First-principles data

Task: estimate the DD-PBE0 on HSE06 geometries result for P on Si's site next to P on Si's site in Si2N2O (space group Cmc21) (charge +1, spin 1/2, about C1 symmetry) (remark: this charge is never the stable one).
Answer: net spin on all the N atoms 0.29 electrons, net spin on all the O atoms 0.19 electrons, net spin on all the P atoms 0.49 electrons and net spin on all the Si atoms 0.03 electrons

Q: What does DD-PBE0 on HSE06 geometries give for N on O's site next to Si on Zr's site in monoclinic ZrO2 (space group P21/c) (charge +2, spin 1/2, on the O site with 3 Zr at a mean 2.09 Å, about C1 symmetry)?
A: The net spin on all the N atoms is 0.73 electrons, the net spin on all the O atoms is 0.27 electrons, the net spin on all the Si atoms is 0.00 electrons and the net spin on all the Zr atoms is 0.00 electrons.